According to DFT (PBEsol), V2Al3 (space group C2/m, monoclinic) (uniaxial [001] strain of +2%, laterally clamped) has a N(E) within ~0.2 eV of E_F of 0.423 states/eV per atom, a strain energy of 4.195 meV/atom and a σ (uniaxial, tension positive) of 4.628 GPa.
At the vdW-DF3-opt1 level, CaPd3Ge (space group P4mm, tetragonal) shows a N(E) within ~0.2 eV of E_F of 0.250 states/eV per atom.
According to DFT (PBEsol), PtAu2Zn3 (space group P4/mmm, tetragonal) (lattice fixed to that of NiAu2Zn3) has a N(E) within ~0.2 eV of E_F of 0.313 states/eV per atom.
At the r2SCAN-L level, AgCu6In (space group P-6m2, hexagonal) shows a N(E) within ~0.2 eV of E_F of 0.234 states/eV per atom.